Simulation summary

r²SCAN+rVV10 run on H-covered Si(111) with one adatom bound to each topmost Si, etch step (*Si)SiBr3 + HBr(g) → *SiH + SiBr4(g) (HBr breaking the last Si-Si back bond), 1.15 nm² slab model (remark: its k-points omit Γ, so the gap may be too wide) finished: E_HOMO (slab, before reaction, vs. vacuum) = -5.34 eV, energy of the lowest unoccupied state of the initial slab, referenced to vacuum = -3.91 eV, E_HOMO − E_vac of the slab (after the step, any gaseous product desorbed) = -5.05 eV, E_LUMO of the reacted slab (E_vac = 0, any gas product removed) = -3.62 eV
r²SCAN+rVV10 run on α-cristobalite SiO2(101) with 4.9 NH2 per nm², etch step (*O)SiF3 + HF(g) + H2O(g) → *OH + H2O(g) + SiF4(g) (HF breaking the last Si-O back bond, with H2O as the proton's relay; once the site has reacted with 2 HF), 1.63 nm² cell (remark: the surface is metastable, as it has a lower form) finished: E_HOMO (slab, before reaction, vs. vacuum) = -6.18 eV, energy of the lowest unoccupied state of the initial slab, referenced to vacuum = -0.70 eV, E_HOMO − E_vac of the slab (after the step, any gaseous product desorbed) = -5.72 eV, E_LUMO of the reacted slab (E_vac = 0, any gas product removed) = -0.58 eV
r²SCAN+rVV10 run on non-crystalline Si3N4 with surface concentrations [NH2] = 4.3 nm⁻² and [NH] = 4.3 nm⁻², etch step (*N)SiF3 + HCl(g) → *NH + SiClF3(g) (HCl breaking the last Si-N back bond; once the site has reacted with 2 HF; the site also has a dative bond to *NH2), Si site with initial bond lengths Si–F 1.61, 1.61 and 1.63 Å, Si–N 1.73 and 2.15 Å, cleavage of the 1.73 Å bond, 1.16 nm² surface cell (remark: one patch of a glass that a learned potential made; one site of one small amorphous model; the surface is metastable, as it has a lower form) finished: E_HOMO (slab, before reaction, vs. vacuum) = -4.94 eV, energy of the lowest unoccupied state of the initial slab, referenced to vacuum = -0.98 eV